Simulation summary

PET-MAD-S 1.6 (machine-learned potential) predicts that Hf<sub>2</sub>Ta<sub>3</sub>VC<sub>4</sub> (space group C2) has an E<sub>form</sub> of -0.80 eV/atom.
r2SCAN meta-GGA gives NbAg<sub>4</sub> (space group I4/m) an E<sub>form</sub> of 0.34 eV/atom.
WC gives rhombohedral As2AuK4Rb (space group R-3m, rhombohedral) (remark: doubtful: it includes the strain energy of another functional's geometry) an E<sub>form</sub> of -0.42 eV/atom.
DFT (PBEsol) predicts that Hg3WN4 (space group I-42m) has an E<sub>form</sub> of 0.47 eV/atom.
DFT (PBEsol) gives Ta<sub>2</sub>Pd (space group Fmmm) an E<sub>form</sub> of -0.25 eV/atom.
HSE06 hybrid DFT predicts that ScIn<sub>3</sub>Ga<sub>2</sub>N<sub>6</sub> (space group P3m1) has an E<sub>form</sub> of -0.38 eV/atom.
DFT-LDA gives FeCo<sub>3</sub>Pt<sub>2</sub> (space group P2/m) (remark: doubtful: it includes the strain energy of another functional's geometry) an E<sub>form</sub> of -0.01 eV/atom.
optB88-vdW gives Ba<sub>2</sub>Ir (space group P6<sub>3</sub>mc) (remark: doubtful: it relaxed to a cell whose proportions differ from the given one's by over 8%) an E<sub>form</sub> of -0.23 eV/atom.
WC gives AgIn<sub>2</sub>PSe<sub>2</sub> (space group I-4m2) an E<sub>form</sub> of -0.31 eV/atom.
PET-OMat-S (machine-learned potential) predicts that Ti<sub>2</sub>TaVC<sub>2</sub> (space group Cm) has an E<sub>form</sub> of -0.57 eV/atom.
DFT (PBEsol) gives ZnIn<sub>2</sub>SnN<sub>4</sub> (space group I-42m) an E<sub>form</sub> of -0.01 eV/atom.
rev-vdW-DF2 gives Pb<sub>2</sub>MgS<sub>3</sub> (space group P-3m1) an E<sub>form</sub> of -0.94 eV/atom.
DFT-LDA predicts that BaSrBi2O2Se3 (space group Cm) has an E<sub>form</sub> of -1.71 eV/atom.
r2SCAN meta-GGA predicts that Cu3In (space group Pm-3m) has an E<sub>form</sub> of 0.02 eV/atom.
r2SCAN meta-GGA predicts that Sc<sub>6</sub>Co<sub>3</sub>RuNi<sub>2</sub> (space group I4mm) has an E<sub>form</sub> of -0.44 eV/atom.
HSE06 hybrid DFT gives TiRu<sub>4</sub> (space group I4/m) (remark: doubtful: it includes the strain energy of another functional's geometry) an E<sub>form</sub> of -0.14 eV/atom.
DFT (PBEsol) predicts that Zr2TiNi (space group P4/mmm) has an E<sub>form</sub> of -0.19 eV/atom.
DFT (PBEsol) gives Hf2OS (space group P63/mmc) an E<sub>form</sub> of -1.82 eV/atom.
rSCAN predicts that CaAs<sub>2</sub> (space group C2/m) (remark: doubtful: it includes the strain energy of another functional's geometry) has an E<sub>form</sub> of -0.74 eV/atom.
PET-MAD-S 1.6 (machine-learned potential) gives TaTiZnGa (space group I-4m2) an E<sub>form</sub> of -0.30 eV/atom.
SCAN predicts that InAl<sub>2</sub>NAs<sub>2</sub> (space group P3m1) (remark: doubtful: it includes the strain energy of another functional's geometry) has an E<sub>form</sub> of -0.44 eV/atom.
HSE06 hybrid DFT predicts that WMoSi<sub>2</sub> (space group P-6m2) (remark: doubtful: it includes the strain energy of another functional's geometry) has an E<sub>form</sub> of -0.19 eV/atom.
DFT (PBEsol) gives V<sub>3</sub>Fe<sub>5</sub> (space group R32) (remark: doubtful) an E<sub>form</sub> of -0.17 eV/atom.
SCAN gives VWSe<sub>2</sub>Te<sub>2</sub> (space group P3m1) (remark: doubtful: it includes the strain energy of another functional's geometry) an E<sub>form</sub> of -0.41 eV/atom.